formula; symmetry; case; functional; remark; defect formation energy [eV]
trigonal molybdenum sulfide selenide (MoSeS); No. 164; neutral Sᵢ defect, 36-atom cell, μi = μi(pure element); rev-vdW-DF2; -; 1.18
trigonal Mg₃CdZn₂O₆; No. 156; neutral V_Mg defect (site 2 of 3), 36-atom cell, μi = μi(pure element); SevenNet-l3i5 (machine-learned potential); -; 8.03
tetragonal AlBN₂; No. 115; neutral V_B defect, 64-atom cell, μi = μi(pure element); SevenNet-0 (machine-learned potential); -; 6.00
orthorhombic ordered W₀.₇₅Mo₀.₂₅S₂; No. 25; neutral S_W defect (site 2 of 3), 24-atom cell, μi = μi(pure element); rev-vdW-DF2; doubtful: it includes the strain energy of another functional's geometry; 5.96
monoclinic Al₅B₂P₇; No. 8; neutral V_P defect (next to 2 B), 28-atom cell, μi = μi(pure element); PBEsol; doubtful: it relaxed to a cell whose proportions differ from the given one's by over 8%; 3.90
rhombohedral ordered Sn₀.₂₅Ge₀.₇₅S₀.₂₅Se₀.₇₅; No. 160; neutral V_Sn defect, 32-atom cell, μi = μi(pure element); TPSS; doubtful: it includes the strain energy of another functional's geometry; 0.81
trigonal ordered Ge₀.₃₇₅Si₀.₆₂₅; No. 156; neutral Geᵢ defect, supercell size: 32 atoms, chemical potential limit: Ge-rich; vdW-DF-cx; doubtful: it includes the strain energy of another functional's geometry; 2.83
SnSi2Ge3; P3m1; neutral Si-on-Sn antisite (site 1 of 2), 36-atom cell, from the pure elements; SevenNet-l3i5 (machine-learned potential); -; -0.07
trigonal barium iodide (BaI₂); No. 157; neutral V_Ba defect (site 2 of 2), supercell size: 27 atoms, chemical potential limit: Ba-rich; PBEsol; doubtful: it includes the strain energy of another functional's geometry; 6.72
TaNbC2; P-6m2; neutral Ta vacancy, 36-atom cell, from the pure elements; PBEsol; -; 4.58
MgTe; Fm-3m; neutral Te vacancy, 54-atom cell, Te-rich; PBE+D3; doubtful: it includes the strain energy of another functional's geometry; 2.22
Hf3ZrO8; Pmm2; neutral O vacancy (site 5 of 6), 24-atom cell, from the pure elements; SevenNet-l3i5 (machine-learned potential); -; 5.87
La2C3; I-43d; neutral C vacancy, 40-atom cell, La-rich; PET-OMat-S (machine-learned potential); -; 0.69
1T-platinum ditelluride; -; neutral Ptᵢ defect, supercell size: 27 atoms, chemical potential limit: Pt-rich; PBEsol; -; 1.16
cubic calcium fluoride (CaF₂); No. 225; neutral V_F defect, supercell size: 48 atoms, chemical potential limit: F-rich; PBEsol; -; 6.63
cubic ordered Mo₀.₈₇₅W₀.₁₂₅; No. 229; neutral V_Mo defect (next to 8 Mo), supercell size: 32 atoms, chemical potential limit: Mo-rich; PBEsol; -; 3.00
rock-salt rubidium hydride; No. 225; neutral V_H defect, supercell size: 32 atoms, chemical potential limit: H-rich; PBEsol; -; 0.93
monoclinic ordered Mg₀.₇₅Zn₀.₂₅O; No. 6; neutral Zn_Mg defect (site 2 of 3), 32-atom cell, μi = μi(pure element); WC; doubtful: it includes the strain energy of another functional's geometry; 2.43
ZrTiC2; R-3m; neutral Zr vacancy, 28-atom cell, from the pure elements; PET-OMAD-S (machine-learned potential); -; 8.96
rhombohedral Mg₃Al₂O₆; No. 160; neutral V_Al defect (6-fold site), 44-atom cell, μi = μi(pure element); SevenNet-0 (machine-learned potential); -; 9.79
Ta₃AlC₂ MAX phase; -; neutral C_Al defect, 48-atom cell, μi = μi(pure element); PBEsol; -; 5.01
trigonal selenium (Se); No. 152; neutral Seᵢ defect, 27-atom cell, μi = μi(pure element); PBEsol; -; 1.75
orthorhombic HfMoC; No. 62; neutral V_Mo defect, 24-atom cell, μi = μi(pure element); MACE-MPA-0 (machine-learned potential); -; 3.12
rhombohedral GeSi₁₃; No. 160; neutral Ge_Si defect (site 7 of 13), supercell size: 42 atoms, chemical potential limit: Si-rich; PBE; -; -0.02